Compound, Space group, Theory, Formation energy [eV atom⁻¹]
Al1 As5 Ga2 In2, No. 44, DFT (PBEsol), -0.3
WMoP3As, Cm, DFT (PBE), -0.4